r2SCAN+rVV10 predicts that Sc5Si2Te in I4/mcm, #140 has a compression modulus of 85 GPa.